Mo3Pt5 [Pmm2, orthorhombic], uniaxial strain ε = +1.2% along [100] by MEAM (force field) -> energy relative to the unstrained cell 0.860 meV/atom, uniaxial stress, positive in tension 1.500 GPa
TeSeO4 [C2, monoclinic] by PBEsol+D3(BJ) (remark: doubtful: it includes the strain energy of another functional's geometry) -> energy relative to the Pmmn order 0.264 meV/atom
Nb2Se5 [C2/m, monoclinic] by DFT-LDA (remark: doubtful: it includes the strain energy of another functional's geometry) -> formation energy -0.45 eV/atom
NaBiTi2O6 [C2/c, monoclinic] by HISS -> calculated band gap 5.27 eV; vs experiment: Na0.5Bi0.5TiO3 (alloy, R3c): optical gap = 3.03 eV (ceramic, direct-gap Tauc plot, UV-visible Tauc plot)